Calculations on AlBaGa₂Zn (space group I-4m2) with MS-PBEl yield a formation energy of -0.38 eV atom⁻¹.

Calculations on Pb₃S₄Sr (space group R-3m) with AM05 yield a formation energy of -0.89 eV atom⁻¹.

Calculations on MgO₆SnTiZn (space group R3) with SG4 yield a directional harmonic mean hole mass ⟨1/mh*⟩⁻¹ of 1.487 m_e.

With hybrid DFT (HSE06), we obtain for VWPd2 (space group Cmmm) a volume of 14.4 Å³ per atom.

Calculations on CaSb₂Ti (space group R3m) with DFT (r2SCAN) yield a formation energy of -0.76 eV atom⁻¹.

Calculations on AuLaNaSb (space group F-43m) with DFT (r2SCAN) yield a directional harmonic mean hole mass ⟨1/mh*⟩⁻¹ of 0.380 m_e.

Calculations on AuNi₅Sn₆ (space group R-3) ((0001) biaxial strain, ε = -1.5%) with SevenNet-l3i5 (machine-learned potential) (remark: without LO-TO splitting) yield a highest Γ-point phonon frequency of 230 1/cm.

Calculations on CoSrZn₆ (space group P4/mmm) with DFT-PBEsol yield a net magnetic moment μ of 0.09 μB/atom.